Simulation summary

[HSE06 on r2SCAN geometries] GaSb (gallium antimonide) in F4̄3m, C_Sb at the Ga core of the 30° Shockley partial dislocation, Burgers vector 1/6⟨112⟩, line along ⟨110⟩, glide plane (111), core structure: glide set, with its core atoms paired along the line, one defect per 17.3 Å of line (remark: the same calculation in r2SCAN missed its lab check in Si; includes the potential of a charged line, which depends on the cell; an electronic state is unsure): segregation energy to the dislocation with EF at VBM + 0.1 eV, sign chosen so that positive means attraction = 0.30 eV, segregation energy to the dislocation with EF at VBM + 0.69 eV, sign chosen so that positive means attraction = 0.30 eV
[PBEsol on HSE06 geometries] monoclinic zirconia in P2₁/c, chlorine–fluorine defect pair (Cl_O–F_O), charge +1, spin 1/2, on the O site with 3 Zr at a mean 2.09 Å and the O site with 3 Zr at a mean 2.09 Å, about C1 symmetry, nucleus: Zr with 7 O at 2.05 to 2.28 Å, 3.18 Å from the atom with the most spin (remark: not checked against measurements): CQ(⁹¹Zr) = -10.5 MHz
[DFT-r2SCAN] GaN (P63mc) at a doping level of 1.2×10²¹ cm⁻³ (2.78% substitution of N by P), periodic charge-neutral doping, pristine r2SCAN lattice constants, SOC not included (remark: not checked against measurements): number of free carriers each dopant contributes to the host bands = 0.00
[r2SCAN+rVV10] bare TiN(100), O atom (bonded to C and Si, and to Ti of the surface; O-C 1.42 Å, O-Si 1.71 Å, O-surface Ti 2.27 Å) of intact adsorbed Si(nPr)(OMe)3, coverage 0.56 per nm²: vertical offset Δz from the highest non-H atom of the pre-adsorption surface = 2.2 Å